initially bare diamond(100), with symmetric dimers (2×1), after adsorbing 7.9 F per nm², 1.01 nm² cell
functional: r2SCAN+rVV10
remark: from a provisional projection; r2SCAN+rVV10's magnetism here may be an artefact
mean F-C ICOHP (added F bonded to 1 C): -12.61 eV
mean F-C bond order ICOBI (added F bonded to 1 C): 0.90